First-principles data

formula	symmetry	functional	result
NbSnSSe3	P3m1, trigonal	r²SCAN+D3(BJ)	theoretical density 5.691 g/cm3; mean nearest-neighbor separation 2.610 Å; unit-cell parameter a 3.638 Å; cell parameter along the c axis 12.23 Å; average of the 6 shortest interatomic distances from the Nb site 2.579 Å
Ba3SSe2	Immm, orthorhombic	DFT (PBEsol)	theoretical density 4.881 g/cm3; mean nearest-neighbor separation 3.219 Å; unit-cell parameter a 4.583 Å; b 6.493 Å; cell parameter along the c axis 13.76 Å; average of the 6 shortest interatomic distances from the Ba site 3.244 Å
InHf2Ti	P4/mmm	r2SCAN meta-GGA	theoretical density 10.37 g/cm3; mean nearest-neighbor separation 3.021 Å; unit-cell parameter a 3.047 Å; cell parameter along the c axis 8.965 Å; average of the 12 shortest interatomic distances from the In site 3.155 Å
BaSr2Cd	I4/mmm, tetragonal	r2SCAN meta-GGA	theoretical density 3.763 g/cm3; mean nearest-neighbor separation 3.720 Å; unit-cell parameter a 5.937 Å; cell parameter along the c axis 21.29 Å; average of the 8 shortest interatomic distances from the Cd site 3.569 Å
ZrMoPt4	Pmmm	r2SCAN meta-GGA	theoretical density 16.71 g/cm3; mean nearest-neighbor separation 2.777 Å; unit-cell parameter a 2.868 Å; b 3.913 Å; cell parameter along the c axis 8.567 Å; average of the 12 shortest interatomic distances from the Zr site 2.856 Å
CdZn3Te2Se2	Pmm2, orthorhombic	HSE06 hybrid DFT	theoretical density 5.465 g/cm3; mean nearest-neighbor separation 2.558 Å; unit-cell parameter a 4.249 Å; b 8.567 Å; cell parameter along the c axis 6.025 Å; average nearest-neighbor distance around Se (CN = 4) 2.550 Å